First-principles data

r2SCAN meta-GGA run on AlGaInN3 (space group P3m1, #156) finished: CBM effective mass = 0.16 m₀
CHGNet 0.3.0 (machine-learned potential) run on Cd2AsCl (space group P3m1), -1.2% biaxial strain in the (0001) plane finished: volume = 31.2 Å³/atom
revPBE run on TiAl3-type Pd3V, -2.4% isotropic strain within the (001) plane finished: net magnetization = 0.16 μB per atom
DFT (PBEsol) run on Li2NbO6Sb (space group P4/m, #83) finished: theoretical density = 4.805 g/cm^3, mean nearest-neighbour (NN) spacing = 2.045 Å, a-axis lattice constant = 5.355 Å, unit-cell parameter c = 3.910 Å, average distance from the Sb site to its 6 nearest neighbors = 1.967 Å
DFT-LDA run on ordered InSe0.75S0.25 (space group P3m1, #156) finished: formation energy per atom = -0.54 eV per atom
DFT (PBE) run on Si4Ta3Zr (space group Pmm2, #25) (remark: doubtful: it includes the strain energy of another functional's geometry) finished: formation energy per atom = -0.29 eV per atom
PET-OMat-S (machine-learned potential) run on Al2Rh (space group P4/mmm), +4.5% shear strain between [100] and [001] finished: strain-induced change in total energy = 6.029 meV/atom, shearing stress = 2.527 GPa
r2SCAN meta-GGA run on ordered W0.5Mo0.5TaS4 (space group P3m1, #156), external pressure of 2 GPa finished: density of states within about 0.4 eV of the Fermi energy = 0.313 states/eV per atom
GW (G0W0 from PBE) run on NbO5V (space group Cm, #8), +1.6% isotropic strain within the (001) plane finished: computed VBM–CBM gap = 3.05 eV
PET-OMat-S (machine-learned potential) run on Al2MoNbNi4 (space group P4/mmm, #123), applied [001]–[100] shear of +4.5% finished: strain-induced change in total energy = 6.335 meV/atom, shearing stress = 3.438 GPa
MACE-MPA-0 (machine-learned potential) run on molybdenum disulphide, 2D form, biaxial in-plane strain ε = -1.2% (remark: without LO-TO splitting) finished: highest optical phonon frequency at Γ = 463 1/cm
r2SCAN+D3(BJ) run on Mo3S5TaTe3 (space group Pm, #6) finished: shortest S–X distance (X in the first shell) = 2.385 Å, maximum first-shell bond length around sulfur = 2.453 Å
DFT-LDA run on ordered Ba0.5Sr0.5ZrO3 (space group P4/mmm, #123) finished: formation energy per atom = -3.79 eV per atom
PET-OMat-S (machine-learned potential) run on WSSe, sheet, -1% biaxial strain in its plane (remark: without LO-TO splitting) finished: highest optical phonon frequency at Γ = 413 1/cm
HSE06@PBE run on ordered AlP0.8As0.2 (space group Imm2, #44), uniaxial strain ∥ [100]: -2% finished: computed minimum direct energy gap = 1.992 eV
DFT (PBEsol) run on SnSe2, sheet, on the lattice of SnS2 finished: computed VBM–CBM gap = 0.51 eV
DFT-LDA run on δ2-molybdenum mononitride finished: density of states within about 0.2 eV of the Fermi energy = 0.792 states/eV per atom, mean Fermi speed = 3.674 10⁵ m/s
rigid-ion Morse (force field) run on MnZnO2 (space group P3m1), +1.5% biaxial strain in the (0001) plane finished: volume = 12.8 Å³/atom
PBE+D3(BJ) run on sodium iodide (space group Fm-3m, #225) finished: a-axis lattice constant = 6.366 Å, theoretical density = 3.859 g/cm^3, mean nearest-neighbour (NN) spacing = 3.183 Å, minimum Na–neighbor distance d_min = 3.183 Å; vs expt.: a = 6.47 Å (fcc, 298 K), density = 3.7 g/cm³ (293 K)
revPBE run on Ga7AlP8 (space group P3m1), -1% biaxial strain in the (0001) plane finished: volume = 21.3 Å³/atom
r2SCAN meta-GGA run on Ag4FeO3 (space group Cc, #9) finished: net magnetization = 0.00 μB per atom
PET-OMAD-S (machine-learned potential) run on AlIn2N4Y (space group P2/m, #10) finished: bulk modulus K = 161 GPa
MACE-MPA-0 (machine-learned potential) run on Li2MgP (space group Pnma, #62) finished: volume = 16.5 Å³/atom
r2SCAN meta-GGA run on CsCNS (space group Pnma) finished: computed minimum direct energy gap = 4.629 eV
MACE-MPA-0 (machine-learned potential) run on Fe3Mn2Ni5 (space group P2/m, #10), +3% isotropic strain within the (001) plane finished: volume = 12.0 Å³/atom
PET-OMat-S (machine-learned potential) run on ordered Ga0.5Al0.5As0.5Sb0.5 (space group P3m1, #156), -1.6% isotropic strain within the (0001) plane finished: strain-induced change in total energy = 5.662 meV/atom, avg. in-plane stress (+ = tension) = -2.155 GPa
DFT (PBEsol) run on ordered Ca3Sn0.5Si0.5N (space group Fm-3m, #225) finished: formation energy per atom = -0.79 eV per atom
PET-OMat-S (machine-learned potential) run on O6PbSr2Zr (space group P4/mmm, #123), same cell size and shape as Ba2ZrPbO6 (remark: without LO-TO splitting) finished: highest optical phonon frequency at Γ = 689 1/cm
r2SCAN meta-GGA run on Zr7P4O8 (space group P-1), +1% uniaxial strain along [010] finished: maximum first-shell bond length around phosphorus = 2.739 Å, mean ε_trans = -0.304 %
DFT (PBE) run on Mn2PdPt (space group Pmmm, #47) (remark: doubtful: the run may have ended in a false, metastable or unconverged electronic or spin state) finished: density of states within about 0.4 eV of the Fermi energy = 0.511 states/eV per atom
PBE+D3(BJ) run on CuBi2TiO6 (space group P4mm) finished: volume = 13.3 Å³/atom
DFT (PBEsol) run on Fe4NbY (space group F-43m, #216) finished: computed VBM–CBM gap = 0.00 eV